* ordered Rb0.75Na0.25MgF3 (Im-3m): DFT-PBE (remark: doubtful) hole eff. mass (directional harmonic avg.) 2.663 m0
* Co2VTi (Pmm2), +2.4% biaxial strain in the (001) plane: DFT-PBEsol electronic DOS in a window of about ±0.2 eV centered on the Fermi energy 1.454 states/eV per atom, average band velocity magnitude at EF 2.246 10⁵ m/s
* Zr3Si3N8 (R-3m), +1% uniaxial strain along [11-20]: DFT-PBEsol a 5.872 angstrom, c-axis lattice parameter 15.18 angstrom, crystallographic density Dx 5.127 g/cm³, average nearest-neighbor distance 1.967 angstrom, min. Zr–1NN distance 2.015 angstrom, maximum first-shell Zr–neighbour separation r_max 2.186 angstrom
* K2P4S7 (C2/c): DFT (r2SCAN) (remark: doubtful) hole eff. mass (directional harmonic avg.) 2.509 m0